Computed values

crystal	space group	system	functional	remark	result
monoclinic hafnia	P2₁/c	complex of C incorporated on the O sublattice and Ti incorporated on the Hf sublattice, charge -2, on the O site with 4 Hf at 2.14 to 2.25 Å, atom: C with 1 Ti at 1.91 Å and 3 Hf at 2.17 to 2.21 Å, part of the defect	r²SCAN	-	C Bader charge q (ground state) -1.68 e
clean 4H-SiC(112̄0) surface	-	C atom (in C2H5Zn; bonded to 3 H and C) of reacted ZnEt2 (split into C2H5Zn (on C and Si) and C2H5 (on Si)), surface coverage 0.93 nm⁻²	r²SCAN on r²SCAN+rVV10 geometries	other products may be lower	ground-state QTAIM charge of C -0.07 e; final-state Bader charge of C, including the core-hole charge -1.11 e; gain in QTAIM electron population of the adsorbate due to the core hole (exaggerates the charge transfer) 0.26
amorphous SiO2 with 2.1 OSiMe3 and 2.1 OH per nm²	-	C atom (in C3H6O; bonded to 3 H and C; one of 2 alike) of reacted acetone (turned into C4H9O (with CH3 from the slab, on Si)), coverage 0.69 per nm²	r²SCAN on r²SCAN+rVV10 geometries	one small patch, and a learned potential made the glass; the surface is metastable, as it has a lower form; other products may be lower	ground-state QTAIM charge of C -0.04 e; final-state Bader charge of C, including the core-hole charge -1.11 e; gain in QTAIM electron population of the adsorbate due to the core hole (exaggerates the charge transfer) 0.23; spread of the C 1s initial-state shifts across like atoms (highest minus lowest) 0.07 eV
Si(111)–CH₃ (one Si–CH₃ bond on each surface Si)	-	C atom (in C2H4; bonded to 2 H and C, and to Si of the surface) of reacted C2H4 (turned into C3H7 (with CH3 from the slab, on Si)), surface coverage 0.87 nm⁻²	r²SCAN on r²SCAN+rVV10 geometries	other products may be lower	ground-state QTAIM charge of C -0.64 e; final-state Bader charge of C, including the core-hole charge -1.38 e; gain in QTAIM electron population of the adsorbate due to the core hole (exaggerates the charge transfer) 0.47
β-Si3N4(0001) with 6.0 F and 6.0 NH per nm²	-	C atom (in C4H10Al; bonded to 3 H and C; one of 2 alike) of reacted AlEt3 (split into C4H10AlF (with F from the slab, on F) and C2H5 (on Si)), coverage 0.67 per nm²	r²SCAN on r²SCAN+rVV10 geometries	other products may be lower	ground-state QTAIM charge of C 0.07 e; final-state Bader charge of C, including the core-hole charge -1.06 e; gain in QTAIM electron population of the adsorbate due to the core hole (exaggerates the charge transfer) 0.09; spread of the C 1s initial-state shifts across like atoms (highest minus lowest) 0.07 eV